DFT results

crystal & symmetry & case & method & remark & defect formation energy [eV] \\
\hline
ordered Sn$_{0.5}$Si$_{0.5}$O$_{2}$ & P$\bar{4}$2$_{1}$m & neutral antisite Sn on the Si sublattice, relative to the pure elements, supercell of 24 atoms & PBE+D3(BJ) & doubtful: it includes the strain energy of another functional's geometry & 3.87 \\
zinc blende ZnO & - & neutral vacant Zn site, 32-atom cell, Zn-rich growth conditions & GGA-PBE & - & 5.25 \\
sodium manganese(III) oxide & P$\bar{1}$ & neutral vacant Mn site, relative to the pure elements, supercell of 32 atoms & WC & doubtful: it includes the strain energy of another functional's geometry & 2.85 \\
anatase HfO2 & I41/amd & neutral O vacancy, 30-atom cell, O-rich & r²SCAN & - & 7.16 \\
ordered Sn$_{0.375}$Si$_{0.625}$ & Cmm2 & neutral vacant Si site (site 3 of 3), 32-atom cell, Si-rich growth conditions & r²SCAN & - & 1.79 \\
gray arsenic & R$\bar{3}$m & neutral As vacancy, relative to the pure elements, supercell of 32 atoms & r²SCAN & doubtful: it includes the strain energy of another functional's geometry & 1.40 \\
GaB$_{2}$As$_{3}$ & Cm & neutral vacant As site (3-fold site), relative to the pure elements, supercell of 30 atoms & GGA-PBEsol & doubtful: it includes the strain energy of another functional's geometry & 2.29 \\
2H-SiC & P63mc & neutral C vacancy, 48-atom cell, Si-rich & GGA-PBEsol & - & 4.31 \\
CdHgSeTe & Pmm2 & neutral vacant Se site, relative to the pure elements, supercell of 32 atoms & r²SCAN & - & 2.16 \\
In2GaAlO6 & P-6m2 & neutral O vacancy (next to 1 Al), 30-atom cell, from the pure elements & GGA-PBE & - & 4.44 \\
MoNbS$_{4}$ & P$\bar{6}$m2 & neutral vacant Mo site, relative to the pure elements, supercell of 24 atoms & PBE+D3(BJ) & - & 6.84 \\
ordered InP$_{0.6}$As$_{0.4}$ & Cm & neutral vacant P site (site 1 of 2), relative to the pure elements, supercell of 30 atoms & r²SCAN & - & 2.92 \\
Si$_{7}$C & P$\bar{4}$3m & neutral vacant C site, 32-atom cell, Si-rich growth conditions & PET-OMAD-S (machine-learned potential) & - & 2.88 \\
WSiC$_{2}$ & P6$_{3}$mc & neutral antisite Si on the C sublattice (next to 1 Si and 3 W), relative to the pure elements, supercell of 32 atoms & GGA-PBE & doubtful: it includes the strain energy of another functional's geometry & 1.46 \\
tetragonal CsAuCl$_{3}$ perovskite & I4/mmm & neutral vacant Cs site, relative to the pure elements, supercell of 30 atoms & r²SCAN & doubtful: it includes the strain energy of another functional's geometry & 5.08 \\
InGa$_{3}$Te$_{2}$S$_{2}$ & P3m1 & neutral antisite S on the Te sublattice (site 1 of 2), relative to the pure elements, supercell of 32 atoms & PBE+D3(BJ) & - & -0.86 \\
Mg$_{3}$CdZn$_{2}$O$_{6}$ & Cm & neutral antisite Cd on the Zn sublattice (site 1 of 2), relative to the pure elements, supercell of 36 atoms & GGA-PBE & - & 0.99 \\
Mg3Cd3S5Se & P3m1 & neutral H interstitial, 36-atom cell, from the pure elements & WC & doubtful: it includes the strain energy of another functional's geometry & 1.38 \\
MgSnO2 & Pm & neutral O vacancy (site 4 of 6), 24-atom cell, from the pure elements & PBEsol+D3(BJ) & doubtful: it includes the strain energy of another functional's geometry & 4.11 \\
ordered ZrS$_{1.5}$Se$_{0.5}$ & P3m1 & neutral antisite Se on the S sublattice (site 3 of 3), relative to the pure elements, supercell of 24 atoms & LDA & doubtful: it includes the strain energy of another functional's geometry & 0.60 \\
TaW$_{2}$MoN$_{4}$ & P3m1 & neutral antisite W on the Mo sublattice, relative to the pure elements, supercell of 32 atoms & revPBE & doubtful: it includes the strain energy of another functional's geometry & 0.25 \\
rock-salt HfC & Fm-3m & neutral N interstitial, 32-atom cell, from the pure elements & GGA-PBE & - & 3.35 \\
CSi$_{9}$ & I$\bar{4}$m2 & neutral vacant C site, 50-atom cell, C-rich growth conditions & GGA-PBE & - & 0.17 \\
Sc$_{2}$O$_{2}$Se & I4/mmm & neutral vacant Se site, relative to the pure elements, supercell of 45 atoms & GGA-PBEsol & doubtful: it includes the strain energy of another functional's geometry & 3.58 \\